DFT results

[r²SCAN+U] CrVMoO7 (P-1): mean free path at which the normalized cumulative κ_ph reaches 0.5 at room temperature in r²SCAN+U BTE calculations = 5.8 nm, four-phonon contribution to the total scattering rate of heat-carrying phonons at room temperature (BTE, r2SCAN+U) = 28.0 %
[DFT-r2SCAN] SrLaIr (Pnma, No. 62): ΔE_f = -0.50 eV atom⁻¹